PET-OMat-S (machine-learned potential) gives a two-dimensional (2D) nanosheet of WMoS₄ (+3% in-plane uniaxial strain perpendicular to the shortest lattice vector) (remark: without LO-TO splitting) a highest optical phonon frequency at Γ of 441 cm-1.

LDA predicts that Pb₂NbRuO₆ (P4/mmm) has a net magnetic moment μ of 0.09 μ_B/atom.

PBE+U predicts that Gd₂NiPtO₆ (P2₁/c) has a volume per atom of 12.1 Å³ per atom.

GLLB-SC gives SnSi₅Ge₆ (P-4m2) (+2.25% shear, axes [110] and [001]) a calculated bandgap of 0.55 eV.

PBEsol+D3(BJ)-ATM predicts that TiSi₃O₈ (P-4m2) (remark: doubtful) has an electron band mass of 3.33 m0.

PBEsol+D3(BJ) gives AlBNP (P-6m2) (under 1 GPa pressure) a volume per atom of 13.9 Å³ per atom.

optB88-vdW predicts that CrPS₄ (C2/m) (AFM, alternating (110) planes) has a net magnetic moment μ of 0.00 μ_B/atom.

GGA-PBE gives Zn₈S₇Se (Pm) (+1.5% axial strain in the [010] direction) a calculated bandgap of 1.82 eV.

rev-vdW-DF2 gives Ga₃B₃N₅As (P3m1) (biaxially strained by +1.5% in the (0001) plane) a volume per atom of 10.4 Å³ per atom.

GLLB-SC predicts that wurtzite AlN (P6₃mc) (+1.2% shear, axes [0001] and [11-20]) has a hole eff. mass (directional harmonic avg.) of 0.762 m0.

r²SCAN predicts that beta-Mn2V2O7 (C2/m) (+3% uniaxial strain along [100], other dimensions held) (remark: doubtful) has a hole eff. mass (directional harmonic avg.) of 0.810 m0.

SevenNet-0 (machine-learned potential) gives TaNbV2O10 (P4) (+2.4% uniaxial strain along [001]) a strain energy Es of 1.908 meV atom⁻¹ and a longitudinal stress in uniaxial tension (+) or compression (−) of 1.710 GPa.

GFN1-xTB (tight binding) gives MoZrS₄ (Cmmm) (under 1 GPa pressure) (remark: doubtful: it relaxed to a cell whose proportions differ from the given one's by over 8%) a calculated bandgap of 0.00 eV.

PET-OMat-S (machine-learned potential) predicts that Pt3Cu3Al2 (R-3m) (remark: without LO-TO splitting) has a highest optical phonon frequency at Γ of 309 cm-1.

PBEsol+U predicts that Pb2TiSnO6 (Amm2) (+4.5% shear strain between [001] and [010]) (remark: doubtful) has a hole eff. mass (directional harmonic avg.) of 0.724 m0.

r²SCAN predicts that SnSi₄C₅ (I-4) (remark: without LO-TO splitting) has a highest optical phonon frequency at Γ of 828 cm-1.

MACE-MPA-0+D3(BJ) (machine-learned potential) gives Ti₂N₂O (Cmc2₁) an E_f of -1.86 eV per atom.

SevenNet-0 (machine-learned potential) predicts that CaCd₂ZnO₄ (Pm) (remark: without LO-TO splitting) has a highest optical phonon frequency at Γ of 476 cm-1.

HSEsol predicts that a two-dimensional (2D) nanosheet of NiSnO₂Cl₂ (remark: doubtful) has an electron affinity of 4.05 eV.

rigid-ion Morse (force field) predicts that TiSiO₄ (P2/c) (under 16 GPa pressure) has a volume per atom of 9.5 Å³ per atom.

r²SCAN predicts that BaLaCoO₄ (Aea2) has a largest local magnetic moment (spin contribution) of 2.830 Bohr magnetons.

r²SCAN predicts that Zr₂Mo₅CrN₈ (P2/m) (under 9 GPa pressure) has an a-axis lattice constant of 4.939 angstrom, a lattice constant b of 2.884 angstrom, a unit-cell edge length c of 11.28 angstrom, a crystal density of 8.538 g cm⁻³, a nearest-neighbor distance averaged over all atoms of 2.131 angstrom and a shortest N–neighbor distance in the first coordination shell of 2.052 angstrom.

r2SCAN+D3(BJ) gives Pt3TeSe5 (P3m1) a volume per atom of 21.4 Å³ per atom.

vdW-DF-C09 predicts that InNbC2 (P63mc) has a hole eff. mass (directional harmonic avg.) of 0.680 m0.

GGA-PBE gives Li₂TaNbO₆ (R-3) (+0.75% axial strain in the [0001] direction) an electron band mass of 0.62 m0.

LDA gives CuAu-ordered Ga2AsSb (P-4m2) a volume per atom of 25.0 Å³ per atom.

PW91 gives NaCa₂Ta₃O₁₀ (P4/mmm) (remark: doubtful) a hole eff. mass (directional harmonic avg.) of 2.232 m0.

PBE0@PBE predicts that ilmenite CdSnO₃ (R-3) (+3% axial strain in the [0001] direction) has a calculated bandgap of 3.52 eV. In the lab, unstrained CdSnO3 (ilmenite, R-3) shows a band gap of 3.07 eV.

GGA-PBEsol predicts that TiNbRu₂ (P4/mmm) has a θD^el of 421.4 K.

GGA-PBEsol predicts that NiAl₂ (C2/m) (biaxially strained by -0.75% in the (001) plane) has an a-axis lattice constant of 12.71 angstrom, a lattice constant b of 2.815 angstrom, a unit-cell edge length c of 4.470 angstrom, a crystal density of 4.760 g cm⁻³, a nearest-neighbor distance averaged over all atoms of 2.467 angstrom and a shortest Ni–neighbor distance in the first coordination shell of 2.454 angstrom.

GGA-PBEsol predicts that SrCo₂As₂ (I4/mmm) (+6.75% shear, axes [001] and [110]) has a net magnetic moment μ of 0.17 μ_B/atom.

GGA-PBEsol predicts that Sc₂Al₃B₃N₈ (Pm) (under 4 GPa pressure) has a hole eff. mass (directional harmonic avg.) of 1.331 m0.